| compound | system | functional | remark | result |
|---|---|---|---|---|
| Al_Ta defect at a depth of 3.3 Å in N-terminated ε-TaN(10-11) | - | BEEF-vdW on rescaled rev-vdW-DF2 geometries | the same calculation in rev-vdW-DF2 missed its lab check on pure metals | Al-for-Ta substitution energy vs. solid aluminum and tantalum 1.58 eV |
| Zr-doped Ta(110) (one substitutional Zr in the topmost layer) | - | RPBE on rescaled rev-vdW-DF2 geometries | the same calculation in rev-vdW-DF2 missed its lab check on pure metals | Zr-for-Ta substitution energy vs. solid zirconium and tantalum -0.38 eV; solute segregation energy (zero at the corresponding site 4.6 Å deep, negative where this site is more stable) -0.89 eV |
| substitutional Sc at a lattice site 2.0 Å below the ferromagnetic Ni(111) surface | - | r2SCAN+rVV10 on rescaled rev-vdW-DF2 geometries | the same calculation in rev-vdW-DF2 missed its lab check on pure metals | Sc-for-Ni substitutional energy E_subst (reference states: pure solid Sc, pure ferromagnetic solid Ni) -0.84 eV; solute segregation energy (zero at the corresponding site 4.0 Å deep, negative where this site is more stable) -0.25 eV |
| Sb at one Si site 2.7 Å deep in the Si-terminated hexagonal MoSi2(10-11) slab | - | BEEF-vdW on rescaled rev-vdW-DF2 geometries | the same calculation in rev-vdW-DF2 missed its lab check on pure metals | E_form(Sb_Si) with respect to SbH3(g) − 3/2 H2(g) and solid Si 0.64 eV; solute segregation energy (zero at the corresponding site 4.5 Å deep, negative where this site is more stable) -0.24 eV |
| Ge_Ti in a-Ti38B25N37 | mean over sites | RPBE on r2SCAN geometries | not checked against measurements; a learned potential made the glass | E_f of the substitutional defect relative to bulk Ge and bulk Ti 3.79 eV |
| Hf_Si defect in the topmost plane of the Si-terminated (021) surface of ZrSi2 | axes c < a < b | rev-vdW-DF2 | this method missed its lab check on pure metals | Hf-for-Si substitution energy vs. solid hafnium and silicon 1.84 eV; solute segregation energy (zero at the corresponding site 5.6 Å deep, negative where this site is more stable) 0.24 eV |
| In_W in a-W50Si20N30 | mean over sites | RPBE on r2SCAN geometries | not checked against measurements; a learned potential made the glass; the glass settled further at some sites | E_f of the substitutional defect relative to bulk In and bulk W 2.08 eV |
| H in place of one Ru atom 0.2 Å below the Ru/Si-terminated CsCl-type RuSi(110) surface | H sits at the side of the vacancy, whose formation is included | BEEF-vdW on rescaled rev-vdW-DF2 geometries | the same calculation in rev-vdW-DF2 missed its lab check on pure metals | substitution energy E_sub, H on Ru site, μ_H = ½ μ(H2, gas), μ_Ru = μ(bulk Ru) 1.48 eV; solute segregation energy (zero at the corresponding site 4.2 Å deep, negative where this site is more stable) -1.64 eV |
| Co in place of one Cu atom in the top plane of the Cu(100) surface | - | r2SCAN+rVV10 on rescaled rev-vdW-DF2 geometries | the same calculation in rev-vdW-DF2 missed its lab check on pure metals | energy of substituting an atom from ferromagnetic solid cobalt for copper, with the removed atom going to solid copper 0.65 eV |
| Cu substituting for one Ni atom at a depth of 4.3 Å in Al-terminated NiAl(100) | - | r2SCAN+rVV10 on rescaled rev-vdW-DF2 geometries | the same calculation in rev-vdW-DF2 missed its lab check on pure metals; the clean slab may be magnetic | Cu-for-Ni substitutional energy E_subst (reference states: pure solid Cu, pure ferromagnetic solid Ni) 0.87 eV |
| Pd_Co defect 2.1 Å beneath the Al/Co-terminated (110) surface of CoAl | - | rev-vdW-DF2 | this method missed its lab check on pure metals | Pd-for-Co substitutional energy E_subst (reference states: pure solid Pd, pure ferromagnetic solid Co) -0.45 eV; solute segregation energy (zero at the corresponding site 4.1 Å deep, negative where this site is more stable) -0.30 eV |
| Nb in place of one Ni atom 1.6 Å below the Ni/Si-terminated NiSi(010) surface | axes b < a < c | r2SCAN+rVV10 on rescaled rev-vdW-DF2 geometries | the same calculation in rev-vdW-DF2 missed its lab check on pure metals; metastable, as a structure with a displaced host atom lies lower | Nb-for-Ni substitutional energy E_subst (reference states: pure solid Nb, pure ferromagnetic solid Ni) 0.85 eV; solute segregation energy (zero at the corresponding site 5.0 Å deep, negative where this site is more stable) -1.28 eV |
| Re_Ni in a-Ni60Nb40 | mean over sites | RPBE on r2SCAN geometries | not checked against measurements; a learned potential made the glass; only 2 sites gave a value | E_f of the substitutional defect relative to bulk Re and bulk Ni 0.73 eV |
| Ta_Ni in a-Ni50Ta50 | mean over sites | RPBE on r2SCAN geometries | not checked against measurements; a learned potential made the glass; only 2 sites gave a value | E_f of the substitutional defect relative to bulk Ta and bulk Ni 0.98 eV |
| Nb substituting for one Ta atom at a depth of 3.3 Å in Si-terminated TaSi2(10-12) | - | RPBE on rescaled rev-vdW-DF2 geometries | the same calculation in rev-vdW-DF2 missed its lab check on pure metals | Nb-for-Ta substitution energy vs. solid niobium and tantalum -0.22 eV; solute segregation energy (zero at the corresponding site 4.2 Å deep, negative where this site is more stable) 0.01 eV |
| Ta on Pd's site in amorphous Pd80Si20 | mean over sites | PBEsol on r2SCAN geometries | not checked against measurements; a learned potential made the glass | E_f of the substitutional defect relative to bulk Ta and bulk Pd -0.17 eV |
| V substituting for Ti in amorphous Ru50Ti50 | mean over sites | RPBE on r2SCAN geometries | not checked against measurements; a learned potential made the glass; only 1 site gave a value | E_f of the substitutional defect relative to bulk V and bulk Ti 0.46 eV |
| single S_Ti substitution 4.2 Å below the (100) surface of TiN | - | BEEF-vdW on rescaled rev-vdW-DF2 geometries | the same calculation in rev-vdW-DF2 missed its lab check on pure metals | S-for-Ti substitutional energy with μ(S) = E(H2S, gas) − E(H2, gas) and μ(Ti) = E(solid Ti) per atom 7.41 eV |
| Bi_Ti in a-Ti35Al15N50 | mean over sites | PBEsol on r2SCAN geometries | not checked against measurements; a learned potential made the glass | E_f of the substitutional defect relative to bulk Bi and bulk Ti 4.96 eV |
| Ga_Ir in a-Ir45Ta55 | mean over sites | DFT (r2SCAN) | not checked against measurements; a learned potential made the glass; only 2 sites gave a value | E_f of the substitutional defect relative to bulk Ga and bulk Ir 0.49 eV |
| Sn in place of one Ru atom 4.2 Å below the Al/Ru-terminated RuAl(110) surface | - | rev-vdW-DF2 | this method missed its lab check on pure metals | Sn-for-Ru substitution energy vs. α-Sn(s) and Ru(s) 1.39 eV |
| Si-terminated (021) surface of C49-TiSi2 containing one Mg-on-Ti point defect at a depth of 4.5 Å | axes a < c < b | r2SCAN+rVV10 on rescaled rev-vdW-DF2 geometries | the same calculation in rev-vdW-DF2 missed its lab check on pure metals; the real surface would probably be partly covered by its own adatoms | Mg-for-Ti substitution energy vs. solid magnesium and titanium 3.03 eV |
| single Sc-for-Cu substitution 3.5 Å under the terminating Al plane of θ-CuAl2(001) | Sc relaxes off the site | r2SCAN+rVV10 on rescaled rev-vdW-DF2 geometries | the same calculation in rev-vdW-DF2 missed its lab check on pure metals; in this small cell a structure with slid planes lies lower | Sc-for-Cu substitution energy vs. solid scandium and copper 1.57 eV |
| Pd_Nb in a-NbN | mean over sites | DFT (r2SCAN) | not checked against measurements; a learned potential made the glass | E_f of the substitutional defect relative to bulk Pd and bulk Nb 2.33 eV |